| compound | case | functional | remark | initial-state Zn 1s binding-energy shift (relative to its element's mean in the defect-free film) [eV] | initial-state Zn 1s binding-energy shift (relative to the same atom without the defect) [eV] |
|---|---|---|---|---|---|
| a-InGaZnO (In:Ga:Zn = 1:1:2) | Zn atom (bonded to 5 O; 2.53 Å from the defect) at interstitial H (charge -1; as a hydroxyl; nearest metals Zn at 2.5 Å, In at 2.6 Å, Zn at 2.6 Å, Zn at 2.9 Å and Zn at 3.0 Å) | DFT-r2SCAN | not checked against measurements; a learned potential made the glass; it may ionize in a larger cell; metals trap two of the electrons, and in HSE06 such forms are almost never as stable as charge +1; includes a lasting rearrangement of the glass; without the cell's charged background, about 0.2 eV higher per unit of positive charge; with the core hole its sign may differ | -0.39 | -0.14 |
| a-InGaZnO (In:Ga:Zn = 10:1:1) | Zn atom (bonded to 4 O; 3.41 Å from the defect) at an O vacancy (charge +2; the missing O was bonded to 4 In; nearest metals In at 2.1 Å, In at 2.4 Å, In at 2.6 Å, In at 2.6 Å and Zn at 3.4 Å) | DFT-r2SCAN | not checked against measurements; a learned potential made the glass; without the cell's charged background, about 0.2 eV higher per unit of positive charge; with the core hole its sign may differ | 0.71 | 0.43 |
| a-InGaZnO4 | Zn atom (bonded to 4 O and 1 H; to 4 O without the defect; 1.72 Å from the defect) at an O vacancy holding two H (charge 0; as two H on metals; the missing O was bonded to 1 Ga and 3 Zn; nearest metals Zn at 1.7 Å, Zn at 1.9 Å, Zn at 2.5 Å, Ga at 3.1 Å and In at 3.4 Å) | DFT-r2SCAN | not checked against measurements; a learned potential made the glass; with the core hole its sign may differ | 0.39 | -0.04 |
| amorphous indium zinc oxide with an atomic In:Zn ratio of 1:5 | Zn atom (bonded to 4 O; to 5 O without the defect; 2.62 Å from the defect) at interstitial H (charge -1; as H on metal; nearest metals Zn at 1.7 Å, Zn at 1.9 Å, In at 2.5 Å, Zn at 2.6 Å and Zn at 2.7 Å) | DFT-r2SCAN | not checked against measurements; a learned potential made the glass; usually not the lowest form at this charge; without the cell's charged background, about 0.2 eV higher per unit of positive charge; with the core hole its sign may differ | 0.11 | 0.32 |
| a-InGaZnO (In:Ga:Zn = 5:1:3) | Zn atom (bonded to 4 O; 3.22 Å from the defect) at an O vacancy (charge +2; the missing O was bonded to 2 In and 1 Zn; nearest metals Zn at 2.2 Å, In at 2.3 Å, In at 2.7 Å, Zn at 3.2 Å and In at 3.3 Å) | DFT-r2SCAN | not checked against measurements; a learned potential made the glass; without the cell's charged background, about 0.2 eV higher per unit of positive charge; with the core hole its sign may differ | 0.12 | -0.07 |
| a-InGaZnO (In:Ga:Zn = 1:3:6) | Zn atom (bonded to 3 O; 3.81 Å from the defect) at an O vacancy (charge 0; the missing O was bonded to 2 Ga and 1 Zn; nearest metals Ga at 1.3 Å, Ga at 1.7 Å, Zn at 2.3 Å, Ga at 3.1 Å and Zn at 3.1 Å) | DFT-r2SCAN | not checked against measurements; a learned potential made the glass; with the core hole its sign may differ | 0.78 | 0.06 |
| amorphous In-Ga-Zn oxide (In:Ga:Zn = 3:1:2) | Zn atom (bonded to 4 O; 3.66 Å from the defect) at an O vacancy (charge 0; the missing O was bonded to 3 In and 1 Zn; nearest metals Zn at 1.6 Å, In at 1.9 Å, In at 2.5 Å, In at 2.9 Å and In at 3.1 Å) | DFT-r2SCAN | not checked against measurements; a learned potential made the glass; it may ionize in a larger cell; with the core hole its sign may differ | 0.19 | 0.67 |
| a-InGaZnO (In:Ga:Zn = 5:1:6) | Zn atom (bonded to 4 O; 3.43 Å from the defect) at interstitial H (charge -1; as a hydroxyl; nearest metals Zn at 2.3 Å, Zn at 2.3 Å, Zn at 2.5 Å, In at 2.6 Å and Ga at 2.7 Å) | DFT-r2SCAN | not checked against measurements; a learned potential made the glass; it may ionize in a larger cell; metals trap two of the electrons, and in HSE06 such forms are almost never as stable as charge +1; includes a lasting rearrangement of the glass; without the cell's charged background, about 0.2 eV higher per unit of positive charge; with the core hole its sign may differ | 0.06 | 0.11 |
| amorphous In-Ga-Zn oxide (In:Ga:Zn = 2:1:1) | Zn atom (neighbours O at 1.86, 1.87 and 1.89 Å; nearest metal Zn at 3.18 Å; 2.5 Å from the defect) at interstitial H (charge +1; as a hydroxyl; nearest metals Zn at 2.5 Å, In at 2.6 Å, In at 2.7 Å, In at 2.9 Å and In at 3.2 Å) | DFT-r2SCAN | not checked against measurements; a learned potential made the glass; without the cell's charged background, about 0.2 eV higher per unit of positive charge; with the core hole its sign may differ | 0.18 | 0.64 |
| amorphous indium zinc oxide with an atomic In:Zn ratio of 1:3 | Zn atom (bonded to 3 O; to 4 O without the defect; 2.33 Å from the defect) at an O vacancy holding one H (charge +1; as H on metal; the missing O was bonded to 1 In and 3 Zn; nearest metals Zn at 1.9 Å, In at 2.1 Å, Zn at 2.3 Å, Zn at 2.8 Å and Zn at 3.2 Å) | DFT-r2SCAN | not checked against measurements; a learned potential made the glass; without the cell's charged background, about 0.2 eV higher per unit of positive charge; with the core hole its sign may differ | 0.79 | 0.71 |
| a-InGaZnO (In:Ga:Zn = 2:3:1) | Zn atom (bonded to 5 O; to 4 O without the defect; 1.64 Å from the defect) at an O vacancy (charge +2; the missing O was bonded to 2 Ga and 1 Zn; nearest metals Zn at 1.6 Å, Ga at 2.4 Å, Ga at 2.7 Å, Zn at 3.5 Å and Ga at 3.5 Å) | DFT-r2SCAN | not checked against measurements; a learned potential made the glass; without the cell's charged background, about 0.2 eV higher per unit of positive charge; with the core hole its sign may differ | -0.05 | 0.14 |
| amorphous indium zinc oxide with an atomic In:Zn ratio of 1:1 | Zn atom (bonded to 5 O; to 4 O without the defect; 2.64 Å from the defect) at interstitial H (charge +1; as a hydroxyl; nearest metals Zn at 2.5 Å, In at 2.6 Å, In at 2.6 Å, Zn at 2.6 Å and Zn at 2.9 Å) | DFT-r2SCAN | not checked against measurements; a learned potential made the glass; includes a lasting rearrangement of the glass; without the cell's charged background, about 0.2 eV higher per unit of positive charge; with the core hole its sign may differ | 0.13 | 0.07 |